Formula; Space group; Method; Result
manganese rhodium titanium sulfide (MnRhTiS₄); Cm, no. 8; r²SCAN; "nearest neighbours (Ti–S) 2.31 Å; nearest neighbours (Rh–S) 2.38 Å; nearest neighbours (Mn–S) 2.48 Å"
FrAl2F7; P2/m; r²SCAN; "nearest neighbours (Al–F) 1.71 Å; nearest neighbours (Fr–F) 3.03 Å"